Calculated properties

According to r2SCAN+rVV10, an In atom (bonded to 3 Cl, and to O of the surface) of intact adsorbed InCl3 on a-SiO2 with OH coverage of 4.1 nm⁻² (coverage 0.69 per nm²) (remark: one small patch, and a learned potential made the glass; the surface is metastable, as it has a lower form) has a shortest In-Cl bond distance of 2.30 Å, a longest In-Cl bond distance of 2.38 Å, an interatomic distance of the In-O bond (adsorbate to substrate) of 2.19 Å and a height along the surface normal, measured from the adsorbate-free slab's topmost heavy atom of 1.1 Å.